| compound | symmetry | case | functional | remark | result |
|---|---|---|---|---|---|
| cubic SrTiO3 | Pm-3m | interstitial N | r²SCAN | the spin is unsure; a lower state may be missing; this charge state isn't settled | on-site magnetic moment of N in the +2 charge state, integrated over the PAW sphere 0.43 Bohr magnetons; on-site magnetic moment of N in the 0 charge state, integrated over the PAW sphere 0.49 Bohr magnetons |
| hydroxylated α-cristobalite SiO2(101) (single silanols, 4.9 OH/nm²) | - | surface O atom (bonded to H and Si, and to Hf of the adsorbate; level with the adsorbate-free surface's top heavy atom) beside the adsorbed product of the step O-HfI3* + H2S → O-HfI2(SH)* + HI (earlier: HfI4 binds at O-H and loses I as HI), at a coverage of 0.61/nm² | r2SCAN on r2SCAN+rVV10 geometries | the product may have lower forms | ground-state Bader charge of O -1.50 e; final-state partial charge on O from Bader analysis, including the charge of the core hole -1.06 e |
| silicon (100)-(2×1) surface passivated with one NH2 and one H per dimer, NH2 groups in a line on one side of the dimer row | - | reaction N-H* + InMe3 → N-InMe2* + CH4 (first ligand exchange), slab model with a 1.18 nm² lateral cell | r2SCAN+rVV10 | - | new In-N bond length in the product 2.14 Å |
| Rh(CH2CHCH2)3* dissociation into Rh(CH2CHCH2)2* and CH2CHCH2* on Rh(111) with 3.8 preadsorbed NH per nm² | - | slab area 1.57 × 10⁻¹⁴ cm² per cell | optB88-vdW//rev-vdW-DF2 | the same calculation in rev-vdW-DF2 missed its lab check on clean surfaces' barriers; only an estimate, as no saddle converged | ETS − EIS, with the adsorbed reactant as initial state 0.50 eV |
| unsupported (011) thin film of polar orthorhombic HfO2 (space group Pmn21) with a thickness of 5 metal-atom layers | - | 3.4 × 5.1 × 3.8 Å cell setting, +1.5% equibiaxial strain, adsorbate-free | r2SCAN on r2SCAN+rVV10 geometries | not checked against measurements; includes the effect of the field from its faces' net charge | slab excess energy over the equally strained bulk, divided by the combined area of both faces 1.361 J m⁻²; energy with respect to strain-free monoclinic bulk (P21/c) 515.6 meV per cation |
| the reaction CH2NH* → CHNH* + H* on N/Ti-terminated TiN(100) | - | - | rev-vdW-DF2 | this method missed its lab check | ETS − EIS, with the adsorbed reactant as initial state 1.16 eV; transition-state energy referenced to the vapour-phase reactant 0.12 eV |
| clean Mo(110) surface | - | surface Mo atom (bonded to H and 10 Mo, and to Si of the adsorbate; level with the adsorbate-free surface's top heavy atom; one of 3 alike) beside the adsorbed product of the step SiH2* → SiH* + H* (earlier: SiH4 dissociates at its bond to H, then the fragment gives H to the face), at a coverage of 0.89/nm² | RPBE ΔSCF on r2SCAN+rVV10 geometries | its lab check passed, but had no case like this; the product may have lower forms | Mo 3d5/2 binding energy (referenced to the Fermi level, calibrated to one measured line) 227.68 eV; EB(Mo 3d5/2) − EB(substrate Mo 3d5/2) -0.22 eV |
| aqueous conversion of [Fe(HCO3)(OH)(H2O)4]⁺ (octahedral, sextet, ligand bound by 1 O, protonated at O) to [Fe(CO3)(H2O)4]⁺ (octahedral, sextet, ligand bound by 2 O) | - | balanced by liquid water; ligand, in any protonation state: carbonate | ωB97M-V/SMD//B3LYP-D4 with no outer waters | not checked against measurements | standard free energy change ΔG° at 25 °C 8.6 kJ mol⁻¹ |
| fluorine substituting for oxygen in amorphous indium gallium oxide with In:Ga = 1:1 | - | at an O site originally bonded to Ga at 1.82 Å, In at 2.03 Å, Ga at 2.11 Å | HSE06 | a learned potential made the glass; not checked against measurements; one site in one model | energy change on filling the oxygen vacancy from ½F2 (charge 0 before and +1 after, Fermi level at the conduction band edge, negative if favourable) -3.65 eV; energy change on filling the oxygen vacancy from ½F2 (charge +2 before and +1 after, Fermi level at the conduction band edge, negative if favourable) -5.34 eV |
| the reaction SiH3N(CH3)2* → N(CH3)2* + SiH3* on Si-terminated TiSi(210) (axes b < c < a) | - | - | harmonic transition-state theory on r2SCAN+rVV10//rev-vdW-DF2 | the same calculation in rev-vdW-DF2 missed its lab check on barriers | log10 of the forward rate coefficient in s⁻¹ at 200 °C 7.0; log10 of the forward rate coefficient in s⁻¹ at 300 °C 8.1; log10 of the forward rate coefficient in s⁻¹ at 400 °C 8.8; base-10 logarithm of the per-site reverse rate constant in s⁻¹ at 300 °C and unit coverages 8.5; log10 of the reactive uptake coefficient per gas-surface collision at T = 300 °C 0.0 |
| loss of one H atom from adsorbed CH3CH2CH2CH3 to the Co(0001) surface, leaving CH3CH2CH2CH2* and H* | - | - | optB88-vdW//rev-vdW-DF2 | not checked against measurements | reaction energy E_rxn, non-interacting separate adsorbates 0.18 eV |
| a-InGaZnO (In:Ga:Zn = 1:2:1) | - | Ga atom (bonded to 4 O; to 5 O without the defect; 2.90 Å from the defect) at an O vacancy holding one H (charge -1; as H on metal; the missing O was bonded to 1 In and 2 Ga; nearest metals In at 1.6 Å, Ga at 1.7 Å, Ga at 2.0 Å, Zn at 3.4 Å and In at 3.8 Å) | LAK on r2SCAN geometries | such values missed their lab check; a learned potential made the glass; metals trap two of the electrons, and in HSE06 such forms are almost never as stable as charge +1 | C_Q(⁷¹Ga) -22.9 MHz |